Simulation summary

## w-AlN, Re substituting for Al (Re_Al), charge -1, spin 5/2, about C3v symmetry, nucleus: N with 3 Al at 1.85 Å and 1 Re at 2.09 Å, 2.09 Å from the atom with the most spin
DD-PBE0 on HSE06 geometries results
isotropic hyperfine parameter A_iso of ¹⁴N: -0.43 MHz
nitrogen-14 anisotropic hyperfine parameter (A∥ − a)/2: -0.64 MHz
¹⁴N NQCC: 0.83 MHz
site spin magnetisation (Voronoi-cell integration): 0.195 electrons